## In4S3Se3 (Cm), neutral In vacancy (site 1 of 4), 30-atom cell
HSEsol results
calculated widest gap near the Fermi level: 0.881 eV
calculated gap between filled and empty levels: 0.881 eV
net spin moment of the cell: 1 μB
largest spin moment on one atom: 0.367 μB

## monoclinic AlNbO7Sc2 (No. 8)
DSH results
calculated widest gap near the Fermi level: 7.468 eV
calculated gap between filled and empty levels: 7.468 eV

## orthorhombic CuO4Y2 (No. 64)
rev-vdW-DF2 results
density of states within about 0.4 eV of the Fermi level: 0.139 states/eV per atom

## monoclinic CaPt7Si2Sr2 (No. 12), neutral V_Si center, supercell size: 36 atoms, reference: pure elements
PET-OMat-S (machine-learned potential) results
formation energy: 1.62 eV

## orthorhombic O2Pb (No. 62), Li_Pb center, 1-in-8 replacement
r2SCAN+SOC results
density of states within about 0.4 eV of the Fermi level: 0.905 states/eV per atom

## LaYOs4 (F-43m)
r²SCAN results
density of states within about 0.4 eV of the Fermi level: 1.028 states/eV per atom

## trigonal CI2Y2 (No. 164), two-dimensional (2D) nanosheet, 1 monolayer
r2SCAN+rVV10 results
ionization energy: 5.34 eV

## orthorhombic CuFeGe3Mn (No. 74)
SOGGA results
remark: doubtful: it includes the strain energy of another functional's geometry
energy of mixing from Mn2FeGe3 and Cu2FeGe3 in the Cmmm structure: 37.25 meV/atom